Calculated properties

formula; space group; theory; incompressibility [GPa]
Mg₃Si₄O₁₂; Cc; r2SCAN+rVV10; 71
Nb₂ScB₆; P6/mmm; r2SCAN+rVV10; 261
SnThPo; I4/mmm; DFT-r2SCAN; 69
Zr3Pd4; R-3; DFT-r2SCAN; 156
Ge2Se3; P21/c; r2SCAN+rVV10; 18
Fe₄MnVSi₂; P4/mmm; DFT-r2SCAN; 179
CuTi₃; P4/mmm; DFT-r2SCAN; 126
A15 RhNb₃; -; r2SCAN+rVV10; 218